DFT results

Mg₂Ni₃P (R3̄m, no. 166), r2SCAN structure | r2SCAN | product ρλ of resistivity and mean free path (constant mean free path, along a) 16.7 ×10⁻¹⁶ Ω m² | product ρλ of resistivity and mean free path (constant mean free path, along c) 5.99 ×10⁻¹⁶ Ω m² | product ρλ of resistivity and mean free path (constant mean free path, from the conductivity's mean over directions) 10.5 ×10⁻¹⁶ Ω m²
W5Si3 (I4/mcm) | TASK (remark: not checked against measurements) | product ρλ of resistivity and mean free path (constant mean free path, along a) 15.2 ×10⁻¹⁶ Ω m² | product ρλ of resistivity and mean free path (constant mean free path, along c) 17.9 ×10⁻¹⁶ Ω m² | product ρλ of resistivity and mean free path (constant mean free path, averaged over directions) 16.0 ×10⁻¹⁶ Ω m²
monoclinic Nb₆C₅, r2SCAN structure, axes c < a < b | r2SCAN | product ρλ of resistivity and mean free path (constant mean free path, from the conductivity's mean over directions) 16.4 ×10⁻¹⁶ Ω m²
NaZn₄Sb₃ (P6₃/mmc, no. 194), r2SCAN structure | HSE06 (remark: its Fermi surface is small, so slight doping could change this greatly; it has a gap, or nearly one, in some functional, so may be no metal) | product ρλ of resistivity and mean free path (constant mean free path, along a) 549 ×10⁻¹⁶ Ω m² | product ρλ of resistivity and mean free path (constant mean free path, along c) 2400 ×10⁻¹⁶ Ω m² | product ρλ of resistivity and mean free path (constant mean free path, from the conductivity's mean over directions) 738 ×10⁻¹⁶ Ω m²
SrAu₃Al₂ (Pnma, no. 62), r2SCAN structure, axes b < c < a | LAK | product ρλ of resistivity and mean free path (constant mean free path, along a) 26.7 ×10⁻¹⁶ Ω m² | product ρλ of resistivity and mean free path (constant mean free path, along b) 20.0 ×10⁻¹⁶ Ω m² | product ρλ of resistivity and mean free path (constant mean free path, along c) 22.6 ×10⁻¹⁶ Ω m² | product ρλ of resistivity and mean free path (constant mean free path, from the conductivity's mean over directions) 22.8 ×10⁻¹⁶ Ω m²
C15 Al2Sc (Fd-3m) | TASK (remark: not checked against measurements) | product ρλ of resistivity and mean free path (constant mean free path) 14.3 ×10⁻¹⁶ Ω m²
W₂N (I4₁/amd, no. 141) | PBEsol (remark: not checked against measurements; the phonons aren't converged; the lattice has imaginary phonons at 295 K in one or more functionals) | product ρλ of resistivity and mean free path (constant mean free path, along a) 7.67 ×10⁻¹⁶ Ω m² | product ρλ of resistivity and mean free path (constant mean free path, along c) 9.25 ×10⁻¹⁶ Ω m² | product ρλ of resistivity and mean free path (constant mean free path, averaged over directions) 8.13 ×10⁻¹⁶ Ω m²
IrTe2 (C2/m), r2SCAN structure, axes b < c < a | HSE06 | product ρλ of resistivity and mean free path (constant mean free path, from the conductivity's mean over directions) 58.0 ×10⁻¹⁶ Ω m²
LuOs2Si2 (I4/mmm) | r2SCAN + spin-orbit coupling (remark: not checked against measurements) | product ρλ of resistivity and mean free path (constant mean free path, along a) 14.1 ×10⁻¹⁶ Ω m² | product ρλ of resistivity and mean free path (constant mean free path, along c) 10.3 ×10⁻¹⁶ Ω m² | product ρλ of resistivity and mean free path (constant mean free path, averaged over directions) 12.6 ×10⁻¹⁶ Ω m²
TiNiGe (Pnma, no. 62), r2SCAN structure, axes b < a < c | r2SCAN | product ρλ of resistivity and mean free path (constant mean free path, along a) 189 ×10⁻¹⁶ Ω m² | product ρλ of resistivity and mean free path (constant mean free path, along b) 82.3 ×10⁻¹⁶ Ω m² | product ρλ of resistivity and mean free path (constant mean free path, along c) 134 ×10⁻¹⁶ Ω m² | product ρλ of resistivity and mean free path (constant mean free path, from the conductivity's mean over directions) 121 ×10⁻¹⁶ Ω m²
LaAuCd (P6̄2m, no. 189), r2SCAN structure | r2SCAN | product ρλ of resistivity and mean free path (constant mean free path, along a) 18.7 ×10⁻¹⁶ Ω m² | product ρλ of resistivity and mean free path (constant mean free path, along c) 11.6 ×10⁻¹⁶ Ω m² | product ρλ of resistivity and mean free path (constant mean free path, from the conductivity's mean over directions) 15.5 ×10⁻¹⁶ Ω m²
delta-Ni₂Si | HSE06 (remark: not checked against measurements) | product ρλ of resistivity and mean free path (constant mean free path, along a) 10.9 ×10⁻¹⁶ Ω m² | product ρλ of resistivity and mean free path (constant mean free path, along b) 12.3 ×10⁻¹⁶ Ω m² | product ρλ of resistivity and mean free path (constant mean free path, along c) 12.8 ×10⁻¹⁶ Ω m² | product ρλ of resistivity and mean free path (constant mean free path, averaged over directions) 11.9 ×10⁻¹⁶ Ω m²
B2 ScAl, r2SCAN structure | LAK | product ρλ of resistivity and mean free path (constant mean free path) 20.1 ×10⁻¹⁶ Ω m²
Li₂CdPb (F4̄3m, no. 216), r2SCAN structure | LAK (remark: the lattice has imaginary phonons at 295 K in one or more functionals) | product ρλ of resistivity and mean free path (constant mean free path) 54.0 ×10⁻¹⁶ Ω m²
KGa (Pnma, no. 62), r2SCAN structure, axes b < c < a | r2SCAN + spin-orbit coupling | product ρλ of resistivity and mean free path (constant mean free path, along a) 469 ×10⁻¹⁶ Ω m² | product ρλ of resistivity and mean free path (constant mean free path, along b) 19.6 ×10⁻¹⁶ Ω m² | product ρλ of resistivity and mean free path (constant mean free path, along c) 415 ×10⁻¹⁶ Ω m² | product ρλ of resistivity and mean free path (constant mean free path, from the conductivity's mean over directions) 54.0 ×10⁻¹⁶ Ω m²
LuRu₃B₂ (P6/mmm, no. 191), r2SCAN structure | LAK | product ρλ of resistivity and mean free path (constant mean free path, along a) 13.5 ×10⁻¹⁶ Ω m² | product ρλ of resistivity and mean free path (constant mean free path, along c) 8.35 ×10⁻¹⁶ Ω m² | product ρλ of resistivity and mean free path (constant mean free path, from the conductivity's mean over directions) 11.2 ×10⁻¹⁶ Ω m²
Sc₃As₂ (Pnma, no. 62), r2SCAN structure, axes b < a < c | r2SCAN + spin-orbit coupling | product ρλ of resistivity and mean free path (constant mean free path, along a) 75.6 ×10⁻¹⁶ Ω m² | product ρλ of resistivity and mean free path (constant mean free path, along b) 17.0 ×10⁻¹⁶ Ω m² | product ρλ of resistivity and mean free path (constant mean free path, along c) 58.5 ×10⁻¹⁶ Ω m² | product ρλ of resistivity and mean free path (constant mean free path, from the conductivity's mean over directions) 33.6 ×10⁻¹⁶ Ω m²
NaCl-type ScAs, r2SCAN structure | r2SCAN | product ρλ of resistivity and mean free path (constant mean free path) 52.4 ×10⁻¹⁶ Ω m²
Ta₆Zn₇ (R3̄m, no. 166), r2SCAN structure | LAK | product ρλ of resistivity and mean free path (constant mean free path, along a) 39.2 ×10⁻¹⁶ Ω m² | product ρλ of resistivity and mean free path (constant mean free path, along c) 21.4 ×10⁻¹⁶ Ω m² | product ρλ of resistivity and mean free path (constant mean free path, from the conductivity's mean over directions) 30.7 ×10⁻¹⁶ Ω m²
MoIr3 (P63/mmc) | HSE06 (remark: not checked against measurements) | product ρλ of resistivity and mean free path (constant mean free path, along a) 10.0 ×10⁻¹⁶ Ω m² | product ρλ of resistivity and mean free path (constant mean free path, along c) 8.76 ×10⁻¹⁶ Ω m² | product ρλ of resistivity and mean free path (constant mean free path, averaged over directions) 9.56 ×10⁻¹⁶ Ω m²
TaSn₂ (Fddd, no. 70), r2SCAN structure, axes a < b < c | r2SCAN + spin-orbit coupling | product ρλ of resistivity and mean free path (constant mean free path, along a) 20.4 ×10⁻¹⁶ Ω m² | product ρλ of resistivity and mean free path (constant mean free path, along b) 16.7 ×10⁻¹⁶ Ω m² | product ρλ of resistivity and mean free path (constant mean free path, along c) 25.0 ×10⁻¹⁶ Ω m² | product ρλ of resistivity and mean free path (constant mean free path, from the conductivity's mean over directions) 20.2 ×10⁻¹⁶ Ω m²
CsCl-type ScRu | TASK (remark: not checked against measurements) | product ρλ of resistivity and mean free path (constant mean free path) 6.56 ×10⁻¹⁶ Ω m²
Hf₃Ni₇ (P1̄, no. 2), r2SCAN structure, axes a < b < c | r2SCAN + spin-orbit coupling | product ρλ of resistivity and mean free path (constant mean free path, from the conductivity's mean over directions) 23.7 ×10⁻¹⁶ Ω m²
Li₇Pb₂ (P3̄m1, no. 164), r2SCAN structure | PBEsol | product ρλ of resistivity and mean free path (constant mean free path, along a) 20.2 ×10⁻¹⁶ Ω m² | product ρλ of resistivity and mean free path (constant mean free path, along c) 39.7 ×10⁻¹⁶ Ω m² | product ρλ of resistivity and mean free path (constant mean free path, from the conductivity's mean over directions) 24.1 ×10⁻¹⁶ Ω m²